compound; space group; functional; result
monoclinic Ca8Mg2Pt; C2/m; r2SCAN; resistivity–mean free path product along the worst axis 22.8 ×10⁻¹⁶ Ω m²
monoclinic Hf3SnO8; P2; r2SCAN; "average Bader volume per Hf atom 10.0 Å^3; average Bader volume per Sn atom 9.9 Å^3; average Bader volume per O atom 13.2 Å^3"
trigonal Sr2Cu4AlSi; P-3m1; r2SCAN; "Im ε_inter at ħω = 3 eV 6.0; Im ε_inter at ħω = 5 eV 4.7"
GdNiAl4; Cmcm; r2SCAN; net magnetic moment μ 0.00 μB per atom